Within HSE06 + spin-orbit coupling, the interface of InAs0.25P0.75 with indium phosphide, pseudomorphic on InP(001) is found to have an electron barrier from InAs0.25P0.75 into InP of 0.115 eV, a hole barrier from InAs0.25P0.75 into InP of 0.176 eV, a calculated band gap Eg of InAs0.25P0.75 of 1.09 eV and a calculated band gap Eg of InP of 1.38 eV.